Crystal; System; Method; Remark; C_Q(¹¹⁵In) [MHz]; EFG tensor asymmetry
a-InGaZnO4 (low density, 5.53 g/cc); "In atom (bonded to 6 O; 2.56 Å from the defect) at interstitial H (charge +1; as a hydroxyl; nearest metals Zn at 2.4 Å, Ga at 2.5 Å, Ga at 2.5 Å, In at 2.6 Å and In at 3.0 Å)"; r2SCAN; "such values missed their lab check, which had only other elements; a learned potential made the glass"; 238; 0.78